According to SevenNet-0 (machine-learned potential), NaRbHI in P4mm, no. 99 (+2% uniaxial strain along [001], other dimensions held) has an E_strain of 0.799 meV/atom and a uniaxial stress (+ tensile, − compressive) of 0.351 GPa. At the PBE level, ordered Hf0.75Zr0.25O2 in Pmm2, no. 25 (+0.8% biaxial strain in the (100) plane) shows a hole effective mass (harmonic mean over directions) of 1.196 m₀. At the PBEsol+D3 level, ordered Na0.5Li0.5S in P3m1, no. 156 (+0.5% biaxial strain in the (0001) plane) shows a computed bandgap of 1.09 eV. At the GFN1-xTB (tight binding) level, AlGa5N6 in R3, no. 146 (-0.8% uniaxial strain along [0001]) shows a cell volume per atom of 12.8 Å³/atom.